DFT results

We ran r2SCAN+rVV10 on Cs₂LiAlSb₂ (Ibam, orthorhombic) and found that its E_form is -0.67 eV per atom.